DFT results

trigonal Te (10-11) surface, 14.8 Å film; DFT-PBE; work function Φ 5.16 eV; vs experiment: Te (P3121): work function = 4.8 eV (approximate value)
NbO₄W (100) surface in P-42₁m, 9.9 Å film; DFT-PBEsol; work function Φ 5.10 eV
CSi₃ (11-20) surface in R3m, 10.0 Å film; DFT-PBEsol; work function Φ 4.75 eV
NaCl-type SeSn (110) surface, 6.3 Å film; DFT-PBEsol; work function Φ 4.15 eV; vs experiment: SeSn (Pnma): work function = 3.9 eV
PdSn, (100) film, about 9 Å thick, with Si for the outermost Sn; PW91; work function Φ 4.72 eV
Ru₂TaV (110) surface in P4/mmm, 8.3 Å film; DFT-PBE; work function Φ 4.71 eV
ordered Hf₀.₅Ti₀.₅Te₅ in Amm2, 2D sheet, 1 layer; DFT-PBE (remark: doubtful); work function Φ 3.82 eV
CTa, (110)-oriented slab, about 8 Å thick; DFT-PBEsol; work function Φ 4.10 eV
delta-WN in P-6m2, (11-20) surface, 5.7 Å film; DFT-PBE; work function Φ 4.46 eV; vs experiment: WN (phase not stated): work function = 5 eV
Mo₂PdPt₃ (110) surface in Pmm2, 4.5 Å film; DFT-PBEsol; work function Φ 5.19 eV
PtSSe₃V in Pm, 2D sheet, 2 layers; DFT (LDA) (remark: doubtful); work function Φ 4.90 eV
B11 AgZr (001) surface in P4/nmm, 6.5 Å film; DFT-PBEsol; work function Φ 4.02 eV
PtTe₂, substitutional In impurity at the Pt site (In_Pt) in a sheet, 25% In; DFT-PBE; work function Φ 4.81 eV
NbWMoS6 in Cm, sheet, 2 layers; DFT (LDA); work function Φ 6.11 eV
Al₂GaInSb₄ (010) surface in Cm, 6.6 Å film; DFT-PBEsol (remark: doubtful); work function Φ 4.79 eV
W2MoSi6 in C2/m, (110) surface, 8.5 Å film; revPBE; work function Φ 4.51 eV